First-principles data

We ran DFT-PBEsol on rhombohedral TiBiFe2O6 in R3 (uniaxially strained by +2.4% along [1-100], zero transverse strain) (remark: not the ground state) and found that its density of states within about 0.2 eV of the Fermi level is 0.578 states/eV per atom, its spin polarisation near the Fermi level is -99.92 %, its largest spin moment on one atom is 3.489 μB, its energy relative to the unstrained cell is 5.162 meV/atom and its uniaxial stress, positive in tension is 5.898 GPa.
We ran DFT-r2SCAN on In3N2As in P3m1 and found that its density of states within about 0.2 eV of the Fermi level is 0.152 states/eV per atom.
We ran DFT-PBEsol on orthorhombic Ni3Zn3Ge2 in Pmm2 and found that its density of states within about 0.2 eV of the Fermi level is 0.388 states/eV per atom.
We ran DFT-r2SCAN on ThCr2Si2-type LaPd2As2 and found that its density of states within about 0.2 eV of the Fermi level is 0.308 states/eV per atom.
When rhombohedral Co3NiGe4 in R3 (+1.6% isotropic strain within the (0001) plane) is calculated with BLYP (remark: doubtful: the k-mesh, or the interpolation on it, may be too coarse), the density of states within about 0.2 eV of the Fermi level is 0.472 states/eV per atom.
We ran DFT-r2SCAN on hexagonal Ac3Si in P6_3/mmc and found that its density of states within about 0.2 eV of the Fermi level is 0.903 states/eV per atom.
We ran DFT-PBEsol on a nanosheet of ZrMoS4 (biaxially strained in plane by +1%) and found that its density of states within about 0.2 eV of the Fermi level is 0.593 states/eV per atom, its energy relative to the unstrained cell is 2.442 meV/atom and its mean in-plane stress, positive in tension is 1.282 N/m.
When orthorhombic Sr2GaMnO5F in Pmmm (under +1.5% shear between [100] and [001]) is calculated with DFT-r2SCAN (remark: not the ground state; doubtful), the density of states within about 0.2 eV of the Fermi level is 0.041 states/eV per atom and the spin polarisation near the Fermi level is -12.76 %.